Computed values

We ran r2SCAN+rVV10 on rev-vdW-DF2 geometries on an ordered monolayer of the phosphonic acid C11H25O4P (R-PO(OH)2 → RPO3H* + ½ H2, R = 11-hydroxyundecyl) on uncoated RuAl(110) substrate (packing density 3.99 molecules/nm², 1 per supercell) (remark: not checked against measurements; r2SCAN+rVV10's magnetism here may be an artefact) and found that its SAM formation energy per molecule vs the unfunctionalized surface and gas-phase precursor (negative if exothermic) is -2.94 eV and its substrate workfunction (WF) before SAM deposition is 4.80 eV. When an ordered monolayer of the phosphonic acid C8H19O3P (R-PO(OH)2 → RPO3* + H2, R = octyl) on clean Ni(111) single-crystal surface (packing density 3.85 molecules/nm², 1 per supercell) is calculated with rev-vdW-DF2 (remark: not checked against measurements), the SAM formation energy per molecule vs the unfunctionalized surface and gas-phase precursor (negative if exothermic) is -0.97 eV, the monolayer formation energy per unit area from the uncoated surface and the gas (negative if favourable) is -3.7 eV/nm² and the substrate workfunction (WF) before SAM deposition is 5.37 eV. We ran r2SCAN+rVV10 on rev-vdW-DF2 geometries on an ordered monolayer of the carboxylic acid C5H10O2 (R-COOH → RCOO* + H*, R = butyl, H* on a surface anion) on unmodified ZrO2(001) in the monoclinic phase (packing density 2.48 molecules/nm², 2 per supercell) (remark: not checked against measurements; the surface may rebuild to a lower form; includes a rearrangement of the surface) and found that its SAM formation energy per molecule vs the unfunctionalized surface and gas-phase precursor (negative if exothermic) is -3.01 eV. When an ordered monolayer of the alcohol C12H26O (R-OH → RO* + ½ H2, R = dodecyl) on clean Ir(111) single-crystal surface (packing density 3.93 molecules/nm², 1 per supercell) is calculated with BEEF-vdW on rev-vdW-DF2 geometries (remark: not checked against measurements; a thicker slab probably binds a little more strongly), the SAM formation energy per molecule vs the unfunctionalized surface and gas-phase precursor (negative if exothermic) is -0.42 eV. When an ordered monolayer of the amine C4H11N (R-NH2 → RNH2*, R = butyl) on rutile TiO2, clean (110) surface (packing density 3.49 molecules/nm², 2 per supercell) is calculated with optB88-vdW on rev-vdW-DF2 geometries (remark: not checked against measurements; sensitive to the slab's thickness), the SAM formation energy per molecule vs the unfunctionalized surface and gas-phase precursor (negative if exothermic) is -1.70 eV. When an ordered monolayer of the thiol C11H22S (R-SH → RS* + H*, R = undec-10-enyl, H* on a surface anion) on uncoated AlN(10-10) substrate (packing density 2.59 molecules/nm², 2 per supercell) is calculated with BEEF-vdW on rev-vdW-DF2 geometries (remark: not checked against measurements), the SAM formation energy per molecule vs the unfunctionalized surface and gas-phase precursor (negative if exothermic) is -3.47 eV. We ran r2SCAN+rVV10 on rev-vdW-DF2 geometries on an ordered monolayer of the silanetriol C4H12O3Si (O-H* + R-Si(OH)3 → O-Si(OH)2R* + H2O, R = butyl) on hydroxylated rutile SnO2(110), with 4.7 terminal OH and 4.7 bridging OH per nm² (packing density 4.66 molecules/nm², 2 per supercell) (remark: not checked against measurements; sensitive to the slab's thickness; the silanes aren't cross-linked; includes a rearrangement of the surface) and found that its SAM formation energy per molecule vs the unfunctionalized surface and gas-phase precursor (negative if exothermic) is -0.71 eV.